When Ti$_{4}$C$_{3}$ in C2/m is calculated with r²SCAN, the interband ε2 (3 eV) is 13 and the interband ε2 (5 eV) is 12.